Simulation summary

When Sr2Ta2O7 (space group Fd-3m) is calculated with mBJ, the average electron effective mass is 0.81 mₑ.

When orthorhombic Sn$_{2}$GeSiO$_{8}$ (space group Cmm2, no. 35) is calculated with DFT (PBEsol), the average electron effective mass is 0.23 mₑ.

When alpha-Sr$_{3}$P$_{2}$O$_{8}$ (-1% uniaxial strain along [11-20]) is calculated with WC, the average electron effective mass is 0.44 mₑ.

We ran r2SCAN+D4 on CsLuC2O6 (space group C2/c) (-1% uniaxial strain along [100]) and found that its average electron effective mass is 1.05 mₑ.

When orthorhombic tridymite (SiO2) (space group C2221) (-1.5% uniaxial strain along [010]) is calculated with GLLB-SC, the average electron effective mass is 0.60 mₑ. In the lab, SiO2 (amorphous) shows an electron mass of 0.5 m_e (film, tunnelling effective mass, thermally grown thin oxide, Fowler-Nordheim tunnelling).

We ran DFT (r2SCAN) on monoclinic Hf$_{2}$Pt$_{2}$S$_{7}$Se (space group Cm, no. 8) (on the lattice of Hf2Sn2S7Se) and found that its average electron effective mass is 0.49 mₑ.

We ran PBE+D3(BJ) on monoclinic Br$_{2}$Cl$_{3}$F$_{3}$ (space group Cm, no. 8) (-2.4% uniaxial strain along [010]) (remark: doubtful) and found that its average electron effective mass is 1.00 mₑ.

When Ge2Bi2SeTe4 (space group Cm) (+1% biaxial strain in the (001) plane) is calculated with DFT (PBEsol) (remark: doubtful: the gap is so narrow that the bands may be inverted), the average electron effective mass is 0.19 mₑ.

We ran DFT (PBEsol) on ordered In0.5Ga0.5AlO3 (space group Cm, no. 8) and found that its average electron effective mass is 0.29 mₑ.

We ran DFT (PBE) on rhombohedral calcium carbodiimide (CaCN$_{2}$) (space group R$\bar{3}$m, no. 166) (-1.2% uniaxial strain along [11-20]) and found that its average electron effective mass is 0.62 mₑ.

When orthorhombic Ga$_{2}$AlSbAs$_{2}$ (space group Imm2, no. 44) is calculated with DFT (r2SCAN), the average electron effective mass is 0.07 mₑ.

When ordered ZnS0.25Se0.25Te0.5 (space group Pm, no. 6) is calculated with DFT (PBE), the average electron effective mass is 0.09 mₑ.

We ran DFT (r2SCAN) on rhombohedral In$_{2}$GaAl$_{2}$P$_{5}$ (space group R3m, no. 160) (+1% biaxial strain in the (10-10) plane) (remark: doubtful) and found that its average electron effective mass is 0.16 mₑ.

We ran DFT (r2SCAN) on BaSrHf2O6 (space group P4/mmm) (+6.75% shear strain between [001] and [110]) (remark: doubtful: the result may have an error that comes from the set-up or the analysis) and found that its average electron effective mass is 0.47 mₑ.

When Pb2ZrTiO6 (space group R3m) (-0.5% biaxial strain in the (0001) plane) is calculated with DFT (LDA), the average electron effective mass is 1.25 mₑ.

We ran DFT (LDA) on monoclinic ordered In$_{0.5}$Al$_{1.5}$O$_{3}$ (space group Cm, no. 8) and found that its average electron effective mass is 0.35 mₑ.

We ran DFT (PBE) on trigonal hafnium(IV) silicate (HfSiO$_{4}$) (space group P$\bar{3}$m1, no. 164) and found that its average electron effective mass is 0.78 mₑ.

When orthorhombic ordered Ga$_{0.5}$Al$_{0.5}$N (space group Pmc2$_{1}$, no. 26) is calculated with DFT (PBE), the average electron effective mass is 0.24 mₑ.

When SrCaZrTiO6 (space group P-42c) is calculated with DFT (LDA) (remark: doubtful), the average electron effective mass is 1.05 mₑ.

We ran DFT (LDA) on monoclinic tetrabromostannane (SnBr$_{4}$) (space group P2$_{1}$/c, no. 14) (+0.75% shear strain between [010] and [001]) and found that its average electron effective mass is 0.52 mₑ.

We ran DFT (PBEsol) on rhombohedral LaScAl$_{2}$O$_{6}$ (space group R3, no. 146) (remark: doubtful) and found that its average electron effective mass is 3.37 mₑ.

We ran DFT (PBE) on cubic Sn$_{2}$HfZrO$_{6}$ (space group Fm$\bar{3}$m, no. 225) and found that its average electron effective mass is 0.25 mₑ.

When orthorhombic YScAlN$_{3}$ (space group Imm2, no. 44) (at 8 GPa) is calculated with DFT (PBEsol) (remark: doubtful), the average electron effective mass is 0.27 mₑ.

When rhombohedral ScAlIn$_{2}$O$_{6}$ (space group R3, no. 146) is calculated with DFT (PBEsol), the average electron effective mass is 0.32 mₑ.